Crystal & Symmetry & Method & Bulk modulus [GPa] & observed \\
\hline
cubic BaTiO3 & Pm-3m & LDA & 195 & bulk modulus 200 GPa (cubic perovskite) \\
W2MoSi3Ge3 & No. 5 & PET-MAD-S 1.6 (machine-learned potential) & 180 & - \\
Te & Pm-3m & PBE+D3 & 55 & Te (P3121): bulk modulus 23 GPa (298 K, isothermal) \\
SnSi5C4Ge2 & P3m1 & GFN1-xTB (tight binding) & 124 & - \\
ordered TiSi0.5Ge0.5 & No. 12 & PBEsol & 134 & - \\
In2AlGaTe4 & P3m1 & rev-vdW-DF2 & 23 & - \\
ordered Sn0.5Ge0.125Si0.375 & No. 6 & SevenNet-l3i5 (machine-learned potential) & 59 & - \\
Fe3Ni4 & No. 160 & EAM (force field) & 148 & - \\
CuAg3I4 & No. 215 & PBEsol & 37 & - \\
La2YSe3 & No. 71 & PET-OMAD-S (machine-learned potential) & 68 & - \\
AgLiSe & F-43m & PET-OMat-S (machine-learned potential) & 48 & - \\
ordered Na0.5Li0.5ScTe2 & No. 123 & PET-OMat-S (machine-learned potential) & 46 & - \\
GeSiO4 & Pmmm & PBEsol & 261 & - \\
ordered Sn0.0625Si0.3125Ge0.625 & No. 44 & PET-OMat-S (machine-learned potential) & 62 & - \\
Fe2Ni3 & No. 12 & MACE-MPA-0 (machine-learned potential) & 183 & - \\
ordered Sn0.0625Ge0.3125Si0.625 & No. 1 & PET-OMAD-S (machine-learned potential) & 76 & - \\
Pd3PtGe4 & No. 6 & SevenNet-l3i5 (machine-learned potential) & 115 & - \\
akimotoite (MgSiO3) & - & SevenNet-0 (machine-learned potential) & 182 & bulk modulus 212 GPa (ilmenite, 300 K) \\
Ga3Al2As3P2 & Cm & GFN1-xTB (tight binding) & 64 & - \\
In5GaPSb4As & Cm & SevenNet-l3i5 (machine-learned potential) & 42 & - \\
In6P3SbAs2 & No. 157 & r²SCAN+rVV10 & 62 & - \\
ordered InAs0.25P0.25Sb0.5 & No. 6 & PBEsol & 49 & - \\
CaSiGe & No. 160 & LDA & 64 & - \\
MgZnSc3AlO8 & No. 160 & SevenNet-l3i5 (machine-learned potential) & 149 & - \\